Computed values

[r2SCAN-D4//ωB97X-D3(BJ)] the gas-phase dissociative ionization e⁻ + IrCp(CO)(SMe2) → IrCp(CO) + Me2S⁺ + 2 e⁻ (remark: not checked against measurements; a ground state's spin is unsure): minimum energy thermochemically required for the reaction at 0 K = 10.53 eV